DFT-HSE06 gives Cu on the B site in h-boron nitride a distance from the Cu atom to its nearest neighbour, N (charge +1) of 1.84 Å, a displacement of the Cu atom from the lattice site (charge +1) of 1.12 Å, a distance from the Cu atom to its nearest neighbour, N (charge 0) of 1.82 Å, a displacement of the Cu atom from the lattice site (charge 0) of 1.03 Å, a distance from the Cu atom to its nearest neighbour, N (charge -1) of 1.82 Å and a displacement of the Cu atom from the lattice site (charge -1) of 1.09 Å. DFT-r2SCAN gives Cu on the Y site in Al3YN4 in Cm, No. 8 (ordered phase of the alloy) a distance from the Cu atom to its nearest neighbour, N (charge +4) of 1.90 Å, a displacement of the Cu atom from the lattice site (charge +4) of 0.68 Å, a distance from the Cu atom to its nearest neighbour, N (charge -1) of 1.94 Å and a displacement of the Cu atom from the lattice site (charge -1) of 0.10 Å.